Simulation summary

Compound	Space group	System	Functional	Remark	a$_{iso}$(¹¹⁹Sn) [MHz]	Axial component b of the tin-119 hyperfine tensor (A∥ = A$_{iso}$ + 2b) [MHz]
rutile stannic oxide	P4$_{2}$/mnm	pair made of an In-for-Sn substitution and an In-for-Sn substitution (In$_{Sn}$–In$_{Sn}$), charge -1, spin 1/2, about Cs symmetry, nucleus: Sn with 6 O at 2.04 to 2.07 Å, 4.89 Å from the atom with the most spin, mean of 2 alike	r2SCAN on HSE06 geometries	the isotropic part lacks core polarization	21.2	-0.49